Computed values

PtZn2O4 [Imma] by HSE06 => theoretical minimum direct energy gap 2.75 eV
Ga2Mg3S6 [R-3m] by HSE06 => theoretical minimum direct energy gap 2.37 eV
CuYTe2 [P3m1] by HSE06 => theoretical minimum direct energy gap 2.13 eV
Nb2TaO6 [P42/mnm] by HSE06 => theoretical minimum direct energy gap 0.75 eV, ρ 7.21 g/cc, energy above the convex hull of competing phases 49 meV atom⁻¹
SnZnCu2Te2Se2 [P1] by HSE06 => theoretical minimum direct energy gap 0.72 eV
Ba2ZnSi2O7 [C2/c] by HSE06 => theoretical minimum direct energy gap 6.07 eV
Li3As [P63/mmc] by HSE06 => theoretical minimum direct energy gap 2.54 eV, ρ 2.52 g/cc, energy above the convex hull of competing phases -124 meV atom⁻¹; vs experiment: density 2.42 g/cm³ (Na3As type)
TaTiGaO6 [P42nm] by HSE06 => theoretical minimum direct energy gap 3.51 eV
In2Mn3Cl8 [C2/m] by HSE06 => theoretical minimum direct energy gap 4.29 eV
Ga4Sb2O9 [Pbam] by HSE06 => theoretical minimum direct energy gap 4.12 eV, theoretical fundamental gap including spin–orbit effects 4.04 eV
Sb4Te3S3 [R3m] by HSE06 => theoretical minimum direct energy gap 0.49 eV
CuSbS3 [P21/c] by HSE06 => theoretical minimum direct energy gap 1.79 eV, theoretical fundamental gap including spin–orbit effects 1.71 eV